Task: estimate the rVV10 result for monoclinic I3 N3 W2 (Pm).
Answer: mean first-shell distance at the W site 2.034 Å